Simulation summary

r²SCAN on r²SCAN+rVV10 geometries predicts that a W atom (bonded to 6 C, and to 2 Co of the surface) of intact adsorbed W(CO)6 on clean Co(0001) surface (adsorbate coverage of 1.19 per nm²) (remark: at best metastable, as a reacted form is lower) has a Bader charge of W (ground state) of 1.44 e, a Bader charge of W (with the core hole, counting its charge) of 1.10 e and an adsorbate's gain of Bader electrons with the core hole (which overstates the charge transfer) of 0.97. r²SCAN on r²SCAN+rVV10 geometries predicts that a surface W atom (bonded to H and 10 W, and to C and Ga of the adsorbate; 0.1 Å above the adsorbate-free surface's top heavy atom; one of 2 alike) beside intact adsorbed GaMe3 on bare W(110) (coverage 0.88 per nm²) (remark: at best metastable, as a reacted form is lower) has a Bader charge of W (ground state) of 0.17 e, a Bader charge of W (with the core hole, counting its charge) of -0.42 e and a range of the initial-state W 4f7/2 shifts over the like atoms (highest less lowest) of 0.06 eV. DFT (r2SCAN) predicts that vacancy-mediated W diffusion in hexagonal TaB2 (No. 191) (substitutional on the Ta site, paired with V_Ta) has a Bader charge of W (in the lowest state) of 1.05 e, a magnetic moment of W (in the lowest state) of 0 μB, a relaxation volume (in the lowest state) of -5.7 Å³, a shortest W-B distance (in the lowest state) of 2.40 Å and a shortest W-Ta distance (in the lowest state) of 3.08 Å. r²SCAN on r²SCAN+rVV10 geometries predicts that a W atom (bonded to 4 N, and to Mo of the surface) of intact adsorbed W(NtBu)2(NMe2)2 on bare Mo(110) (coverage 0.65 per nm²) (remark: partly dissociated, with a bond stretched by over 18%; at best metastable, as a reacted form is lower) has a Bader charge of W (ground state) of 1.50 e, a Bader charge of W (with the core hole, counting its charge) of 1.10 e and an adsorbate's gain of Bader electrons with the core hole (which overstates the charge transfer) of 1.11.